Within rev-vdW-DF2, Cu(P(CH3)3) adsorbed on Al-terminated θ-CuAl2(001) is found to have a minimum Cu(ads)-Cu(surf) bond distance of 2.34 angstrom, a minimum adsorbate–surface Cu–Al distance of 2.54 angstrom, a Cu–P bond length in the adsorbate of 2.19 angstrom and a C–P bond length in the adsorbate of 1.83 angstrom.
Within r²SCAN+rVV10, bis(1-dimethylamino-2-propoxo)copper adsorbed on bare Cu(111) (coverage 0.67 per nm², intact) (remark: partly dissociated, with a bond stretched by over 18%) is found to have a shortest interfacial Cu–Cu bond (adsorbate–surface) of 2.47 angstrom, a shortest N-Cu bond length between adsorbate and surface of 2.27 angstrom, a shortest O-Cu bond length between adsorbate and surface of 1.98 angstrom, a largest Cu-N bond length change, adsorbed minus free molecule of 1.769 angstrom, a largest C-O bond length change, adsorbed minus free molecule of 0.031 angstrom and a largest Cu-O bond length change, adsorbed minus free molecule of 0.013 angstrom.